Compound; Space group; Theory; Result
SrSeO3; P21/m; r²SCAN; CBM effective mass 1.82 m_e
ZrTi6Sn4; R-3m, rhombohedral; r²SCAN+rVV10; K0 113 GPa
Pb7Ni8InI8O48; P1, triclinic; r²SCAN; "ρ_calc 6.64 g/cm³; energy above the convex hull of competing phases 5 meV per atom; energy of cohesion 3.66 eV/atom"
TaCo2B4; Immm, orthorhombic; r²SCAN; net magnetic moment μ 0.0 μB per atom